First-principles data

| crystal | space group | theory | result |
|---|---|---|---|
| Sc$_{2}$AuSi | Amm2 | r2SCAN meta-GGA | elastic constant (C44) 46.0 GPa; elastic constant (C55) 73.8 GPa; elastic constant (C66) 82.0 GPa |
| Eu$_{6}$RuO$_{12}$ | R$\bar{3}$ | r2SCAN meta-GGA | electrons per atom (filled shells, O 2p) 4.8; band centre from the Fermi level (filled shells, O 2p) -2.48 eV |
| CaNiP2O7 | P-1 | r2SCAN+U | electrons per atom (filled shells, Ni 3d) 8.2; band centre from the valence band top (filled shells, Ni 3d) -2.35 eV; electrons per atom (filled shells, P 3p) 1.1; band centre from the valence band top (filled shells, P 3p) -5.49 eV; electrons per atom (filled shells, O 2p) 5.1; band centre from the valence band top (filled shells, O 2p) -3.16 eV |
| MgHf$_{4}$Zr$_{5}$ | P4/mmm | r2SCAN meta-GGA | interband ε2 (3 eV) 13; interband ε2 (5 eV) 8.6 |
| MnS$_{2}$ | R$\bar{3}$m | r2SCAN+rVV10 shifted to the HSE06 gap | calculated onset above band gap 0.92 eV; onset of direct absorption at 10 per μm 2.01 eV; direct absorption at 589 nm 13 per μm; efficiency of an ideal solar cell 0.5 μm thick by direct absorption 9.3 % |
| C$_{20}$H$_{19}$NO$_{4}$S | P1 | r2SCAN+rVV10 | formation energy -0.19 eV per atom |
| Ba$_{3}$LaSb$_{2}$O$_{9}$ | P$\bar{3}$m1 | r2SCAN meta-GGA | states at Fermi level with spin-orbit coupling 0.09 per eV per atom |
| Zr$_{2}$Ru$_{5}$GeB$_{2}$ | P4/mbm | r2SCAN meta-GGA | states at the Fermi level per eV per atom of its element (Zr 4d) 0.32; states at the Fermi level per eV per atom of its element (Ru 4d) 0.41; states at the Fermi level per eV per atom of its element (Ge 4s) 0.006; states at the Fermi level per eV per atom of its element (Ge 4p) 0.12; states at the Fermi level per eV per atom of its element (B 2p) 0.084 |
| La2ScGa2 | C2/m | r2SCAN meta-GGA | elastic constant (C44) 38.1 GPa; elastic constant (C55) 23.9 GPa; elastic constant (C66) 40.4 GPa; elastic constant (C15) -7.8 GPa; elastic constant (C25) 2.1 GPa; elastic constant (C35) -2.9 GPa |
| Ba2Pd2Cu | C2/c | r2SCAN meta-GGA | interband ε2 (3 eV) 10; interband ε2 (5 eV) 5.0 |
| Mg$_{4}$Pd$_{2}$Ga$_{3}$ | C2/m | r2SCAN meta-GGA | shear modulus 38.5 GPa; Young's modulus 98.5 GPa; Poisson ratio 0.28; density 5.38 g/cm³; hydrostatic bulk modulus 71.3 GPa; universal anisotropy index 0.82 |
| SrTiO3 | R-3 | r2SCAN meta-GGA | mean Bader charge (Sr) 1.61 e; mean Bader charge (Ti) 2.31 e; mean Bader charge (O) -1.31 e |